DFT results

compound; symmetry; system; method; remark; result
tantalum selenide TaSe5; Cmcm; at 3 GPa; r2SCAN+D3(BJ); -; DOS near E_F (about ±0.4 eV) 0.346 states/eV per atom
VFeCu4; Cmmm; -; LDA; -; "DOS near E_F (about ±0.4 eV) 0.735 states/eV per atom; maximum site-projected spin moment 0.454 Bohr magnetons"
Ag5Te2Se; C2/c; -2.4% biaxial strain in the (001) plane; PBEsol; doubtful: the average over energy may be far from the value at the Fermi level itself, and can even change the other way; DOS near E_F (about ±0.4 eV) 0.327 states/eV per atom
RuPN; Cm; -; PBEsol; -; "DOS near E_F (about ±0.4 eV) 0.253 states/eV per atom; ΔE relative to the Pmn21 configuration 52.74 meV per atom"
Ti4BC; Imma; at 8 GPa; PBEsol; -; DOS near E_F (about ±0.4 eV) 0.680 states/eV per atom
intermetallic Hf5ZrMnMg5; Imm2; on the lattice of Hf5ZrMnZn5; PBEsol; -; DOS near E_F (about ±0.4 eV) 0.525 states/eV per atom
lutetium silicide Lu3Si; Pm-3m; -; LAK; -; DOS near E_F (about ±0.4 eV) 1.017 states/eV per atom
copper vanadium oxide CuVO3; Im-3; -0.8% biaxial strain in the (111) plane; PBEsol; -; "DOS near E_F (about ±0.4 eV) 0.542 states/eV per atom; total energy per atom referenced to zero strain 1.496 meV per atom; mean in-plane stress (negative in compression) -2.799 GPa"